First-principles data

formula  space group  theory  volume [Å³/atom]
LuTlTe2  I4/mcm  DFT-r2SCAN  35.7